When the reaction SiH4(g) + Cl* → H* + SiH3Cl(g) (exchange with a surface group; the two bonds swap partners) at a surface Si atom on Cl-covered Si(111) (1.15 nm² cell) is calculated with transition-state theory on HSE06-D3(BJ)//r²SCAN+rVV10 with a CCSD(T) cluster correction (remark: not checked against measurements), the log10 r (r in s⁻¹ per free site), from the gas phase at 1 Torr and 400 °C is -14.1, the log10 r (r in s⁻¹ per free site), from the gas phase at 1 Torr and 600 °C is -10.3, the log10 r (r in s⁻¹ per free site), from the gas phase at 1 Torr and 800 °C is -7.9 and the log10 r (r in s⁻¹ per free site), from the gas phase at 1 Torr and 1000 °C is -6.2.

We ran transition-state theory on rev-vdW-DF2//r²SCAN+rVV10 on the etch step (*O)3Si(OCH3) + HCl(g) → (*O)2SiCl(OCH3) + *OH (HCl breaking the Si-O back bond) on α-cristobalite SiO2(101) surface with 4.9 single silanols/nm² (1.63 nm² cell) (remark: r2SCAN+rVV10 missed its lab check on barriers) and found that its log₁₀ of the barrier-crossing rate (s⁻¹ per free site) from the gas phase at 25 °C and 1 Torr is -18.2, its log₁₀ of the barrier-crossing rate (s⁻¹ per free site) from the gas phase at 250 °C and 1 Torr is -9.4, its log₁₀ of the barrier-crossing rate (s⁻¹ per free site) from the gas phase at 600 °C and 1 Torr is -4.6, its log₁₀ of the surface reaction rate constant k (s⁻¹) from the adsorbed state at 25 °C is -15.2, its log₁₀ of the surface reaction rate constant k (s⁻¹) from the adsorbed state at 250 °C is -3.2 and its log₁₀ of the surface reaction rate constant k (s⁻¹) from the adsorbed state at 600 °C is 3.1.